DFT results

1. MgCdSi₂Sb₂P₂ (#5): PET-OMat-S (machine-learned potential) E_form -0.10 eV/atom
2. Hf₂CoPdGe₂ (#156): r2SCAN+rVV10 E_form -0.68 eV/atom
3. infinite-layer SrCuO2 (P4/mmm), +2.25% uniaxial strain along [100], other dimensions held: r2SCAN meta-GGA lowest optical phonon frequency at Γ (imaginary shown as negative) 147.9 1/cm
4. CsTlZrF6 (P312): DFT (PBEsol) (remark: without LO-TO splitting) highest Γ-point phonon frequency 555 1/cm
5. WMo3 (Cmmm): DFT (PBEsol) (remark: without LO-TO splitting) highest Γ-point phonon frequency 262 1/cm
6. SiZr2TiO8 (Cmm2): r2SCAN meta-GGA volume 10.9 Å³ per atom
7. RbKPdBr₃Cl (#6): r2SCAN meta-GGA (remark: doubtful) hole conductivity effective mass (directional harmonic mean) 3.415 m0
8. MgHgSn₂As₃P (#1), (001) plane strained biaxially by +1.5%: r2SCAN meta-GGA maximum first-shell bond length around magnesium 2.640 angstrom, lattice strain Δd/d0 of the (001) planes -1.776 %
9. magnesite (magnesium carbonate), (0001) plane strained biaxially by -0.75%: PET-OMat-S (machine-learned potential) average lattice thermal conductivity at room temperature 15.64 W m⁻¹ K⁻¹, phonon thermal conductivity κph in the plane normal to c at room temperature 15.71 W m⁻¹ K⁻¹, lattice thermal conductivity κL along c at room temperature 15.52 W m⁻¹ K⁻¹, orientation-averaged phonon thermal conductivity at room temperature for isotopically pure material 15.98 W m⁻¹ K⁻¹ [experiment: unstrained MgCO3 (magnesite, R-3c): thermal conductivity = 5.83 W/(m K) (polycrystal, 298 K, average over crystal orientations), thermal conductivity = 5.84 W/(m K) (293 K)]
10. LuMgPO (#166): HSE12 calculated band-gap energy 2.94 eV
11. RbZnBiF6 (P312): DFT-LDA calculated band-gap energy 4.24 eV
12. BaSrMgP₂ (#8): DFT-LDA (remark: doubtful: it includes the strain energy of another functional's geometry) ΔE_mix vs. Cmc21 Ba₂MgP₂ and Cmc21 Sr₂MgP₂ 9.290 meV atom⁻¹
13. CuAl2Se4 (I-42m): TASK electronic density of states near the Fermi level (within about 0.2 eV) 0.604 states/eV per atom
14. Cs₂H₂FI₃ (#42): DFT (PBEsol) lowest optical phonon frequency at Γ (imaginary shown as negative) -38.31 1/cm, one-third of the trace of the high-frequency dielectric tensor 2.985, orientationally averaged refractive index in the long-wavelength limit 1.728
15. BaSrSe₂O₆ (#148): HISS (remark: without LO-TO splitting) highest Γ-point phonon frequency 865 1/cm
16. MoRh (#123): DFT-LDA calculated band-gap energy 0.00 eV [experiment: MoRh (phase not stated): band gap = 0 eV (a metal, no gap)]